Simulation summary

We ran RPBE on rescaled r²SCAN geometries on cleavage through a sheet of interstitial C in the (0001) plane of hexagonal Ru (P6$_{3}$/mmc, no. 194) (1 C per 4 primitive in-plane unit cells (planar density 3.95 × 10¹⁴ cm⁻²), electrically neutral cell, fracture plane between layers initially 2.13 Å apart) (remark: not checked against measurements) and found that its change in relaxed work of separation per C atom (bulk-to-surface segregation energy, negative if embrittling) is -1.55 eV, its relative change in relaxed work of separation with respect to the pure crystal is -19.6 % and its relaxed cleavage energy (sum over both faces) is 3.91 J/m2.